First-principles data

- rhombohedral NaSn4(PO4)3 (space group R3c, #161): r2SCAN bulk-to-shear modulus ratio 1.28, longitudinal elastic wave velocity (vl) 3.00 km s⁻¹, transverse speed of sound 1.86 km s⁻¹, Debye sound velocity vD 2.05 km s⁻¹, TD 240 K, minimum lattice contribution to the thermal conductivity 0.58 W/m·K